* aqueous oxidation of the Si-Si bond of SiH(NH2)2-SiH3 (a cluster model of silicon-rich nitride) by HO2⁻, alternative path (not the lowest found) via multi-step oxidation, 3 extra explicit waters, 1 M etchant: LC-ωPBE-D3(BJ)/SMD//B3LYP-D4 (remark: this method missed its lab check) effective activation Gibbs energy at 25 °C (maximum rise above the lowest preceding minimum, reactants included) 82.5 kJ/mol
* monoclinic ZrO2 in P21/c, Ag on Zr's site, charge 0, spin 1/2, about C1 symmetry, nucleus: Zr with 7 O at 2.05 to 2.29 Å, 2.12 Å from the atom with the most spin: PBEsol on HSE06 geometries (remark: a lower, rearranged state exists; the isotropic part is numerically unsure by about 3 MHz; the isotropic part lacks core polarization) a_iso(⁹¹Zr) 8.93 MHz
* Ti(CH3)Cl3 + N2H4 → Ti(NH2NH)Cl3 + CH4 TS (protolysis, gas phase), on the singlet surface: ωB97X-D3(BJ) modulus of the imaginary frequency ω‡ 1477 cm^-1, Ti–H bond length (additional bond between the reactants) 1.97 angstrom, order of the additional titanium-hydrogen bond between the two reacting species from Mayer analysis 0.16, q_Hirshfeld (first reactant fragment) -0.28 e
* amorphous SiBCN containing 8 atomic percent hydrogen (modeled as Si28B24N54C8H10), reaction Si-C + CH3OH → Si-OCH3 + H-C of one molecule with one Si-C bond, for one representative 1.9 Å Si–C bond, attacked Si coordinated by 3 N and 1 C, leaving C by 2 B and 2 Si, at 99°, 107° and 119° to the breaking bond: transition-state theory on r²SCAN+rVV10 (remark: not checked against measurements; the glass is a bond-switching model; other bonds change too; this glass's gap and easiest reactions may be those of defects; the highest of 2 saddles; no tunnelling or back reaction) log₁₀ k_eff (effective rate per bond in s⁻¹, equilibrium with 1 bar gas, 400 °C) -42.9, log₁₀ k_eff (effective rate per bond in s⁻¹, equilibrium with 1 bar gas, 900 °C) -23.4
* In-Zn-O in the amorphous phase (In:Zn at. ratio 1:1), O atom (bonded to 3 In; 3.32 Å from the defect) at an O vacancy with one H 2.3 Å away (charge -1; as H on metal; the missing O was bonded to 1 In and 3 Zn; the metals nearest to the vacant site are In at 1.9 Å, Zn at 2.0 Å, Zn at 2.2 Å, Zn at 2.2 Å and In at 3.0 Å): r2SCAN (remark: not checked against measurements; a learned potential made the glass; it may ionize in a larger cell; metals trap two of the electrons, and in HSE06 such forms are almost never as stable as charge +1; without the cell's charged background, about 0.2 eV higher per unit of positive charge; with the core hole its sign may differ) ΔE_B(O 1s, initial state) with respect to the pristine-film O average -0.62 eV, ΔE_B(O 1s, initial state) with respect to the same site in the defect-free cell -0.17 eV
* Al2SbAs in P-4m2, Ti on Al's site, an ordered alloy: r²SCAN+rVV10 with HSE06 band edges (remark: this method missed its lab check) maximum stable charge state 1 e
* reaction cyclo[C(CH3)(NCH3)N(CH3)SiH]* → SiHN(C(CH3)(NCH3))(CH3)* on Ni/Si-terminated NiSi(010) (axes b < a < c): RPBE//rev-vdW-DF2 (remark: not checked against measurements) Δ_rE for separately adsorbed species -0.50 eV
* reaction cyclo[CCHCH2CHCHCHCHCH]* → cyclo[CCCH2CHCHCHCHCH]* + H* on θ-CuAl2(101): non-spin-polarized r²SCAN+rVV10//rev-vdW-DF2 in VASP (remark: the same calculation in rev-vdW-DF2 missed its lab check; these minima needn't be the lowest) forward activation energy from the local minimum immediately preceding the transition state 1.115 eV, reverse barrier height measured from the first local minimum past the saddle point 0.558 eV